First-principles data

A v_Te× center (4-fold site) in monoclinic RhAgTe₄ in P2/m, monoclinic (supercell size: 24 atoms, reference: pure elements) was studied in r²SCAN, where its energy of formation equals 1.67 eV.
A v_Al× center in rhombohedral Ca₂Rh₃Al in R3̄m, rhombohedral (supercell size: 24 atoms, reference: pure elements) was studied in PBEsol, where its energy of formation equals 3.24 eV.
Within HSE06, a v_Si× center (site 7 of 8) in trigonal SnGeSi₄ in P3m1, trigonal (supercell size: 36 atoms, reference: pure elements) (remark: doubtful: it includes the strain energy of another functional's geometry) is found to have an energy of formation of 1.59 eV.
A neutral Fe-on-Si antisite in TiFeSi in Pnma (24-atom cell, from the pure elements) was studied in SevenNet-l3i5 (machine-learned potential), where its energy of formation equals 2.42 eV.
Within r2SCAN+D3(BJ), an As_Al× center (site 2 of 6) in monoclinic GaAl₆As₆Sb in Cm, monoclinic (supercell size: 42 atoms, reference: pure elements) (remark: doubtful: it includes the strain energy of another functional's geometry) is found to have an energy of formation of 2.41 eV.
A Cᵢ× center in monoclinic BaSr₂Mg in C2/m, monoclinic (supercell size: 32 atoms, reference: pure elements) was studied in OFR2 (remark: doubtful: it includes the strain energy of another functional's geometry), where its energy of formation equals 1.27 eV.
A v_Al× center (site 1 of 2) in rhombohedral LaFeAl₂O₆ in R3, rhombohedral (supercell size: 40 atoms, reference: pure elements) was studied in PBEsol (remark: not the ground state), where its energy of formation equals 7.76 eV.
Within HSE06, a v_Ni× center (12-fold site) in tetragonal Ni₆In₂C in P4/mmm, tetragonal (supercell size: 36 atoms, reference: pure elements) (remark: doubtful: it includes the strain energy of another functional's geometry) is found to have an energy of formation of 0.63 eV.